Y2InGaAl3N7 in Cm
functional: mBJ
electron effective mass: 0.36 electron masses

LaYSc₂O₈ (lanthanum yttrium scandium oxide) in Cm
functional: PBEsol
electron effective mass: 1.61 electron masses